Within HSE06 ΔSCF on r2SCAN geometries, hafnium incorporated on the gallium sublattice in monoclinic InGaZnO4 (space group P2/m) (Ga and Zn ordered in rows, charge +1, atom: O with 1 Ga at 1.90 Å, 2 Zn at 2.04 Å and 1 Hf at 2.18 Å, 2.2 Å from the defect) (remark: such values missed their lab check) is found to have an oxygen 1s core-electron binding energy minus its value at the same site in the defect-free lattice of 0.85 eV and a ΔE_B(O 1s) relative to the perfect-crystal O site average of 0.91 eV.